Calculated properties

CoNi5Cu4 [P4/mmm], -2.4% uniaxial strain along [100] by MS1 (remark: doubtful: the average over energy may be far from the value at the Fermi level itself, and can even change the other way) → density of states within about 0.2 eV of the Fermi level 0.642 states/eV per atom
InScS2 [R3m], P = 1 GPa by M06-SX → calculated band gap 1.0 eV
C16H12N2O8PtS4 [P-1], P = 4 GPa by rVV10 (remark: doubtful: the cell isn't fully relaxed) → lowest optical phonon at the zone centre (negative if imaginary) 71.81 cm⁻¹
Sn2GeTe3 [C2/c] by B3PW91 → calculated band gap 0.7 eV
NaClF [I4/mmm] by PBEsol+D3 (remark: doubtful: the cell is unstable against strain in DFT) → elastic constant C11 70.73 GPa, elastic constant C12 10.38 GPa, elastic constant C13 13.94 GPa, elastic constant C33 95.87 GPa, elastic constant C44 -5.75 GPa
Al7P6Sb [Cm], P = 0.5 GPa by r²SCAN → lattice constant a 13.03 Å, lattice constant b 3.931 Å, lattice constant c 11.79 Å, density 2.745 g/cm³, mean distance to the nearest neighbour 2.382 Å, shortest distance from Sb to its first shell of neighbours 2.581 Å
GaPd2La [P6_3/mmc] by r²SCAN → energy of formation -0.9 eV/atom
Ni5S5O3 [Cm] by DFT-LDA (remark: doubtful: it includes the strain energy of another functional's geometry) → energy of formation -0.7 eV/atom